Formula	Space group	Functional	Remark	ΔEf [eV per atom]
ScZrSnN	P-6m2	TM	doubtful: it includes the strain energy of another functional's geometry	-1.37
LiAg2PS4	I-42m	PET-OMat-S (machine-learned potential)	-	-0.44